Compound & System & Theory & Remark & Formation energy referenced to solid Cu and gas-phase H$_{2}$O, CH$_{4}$, HF and H$_{2}$ [eV] \\
\hline
CuO(hfac) adsorbed on Cu(111) & hfac: hexafluoroacetylacetonate & optB88-vdW//rev-vdW-DF2 & the same calculation in rev-vdW-DF2 missed its lab check & 9.51 \\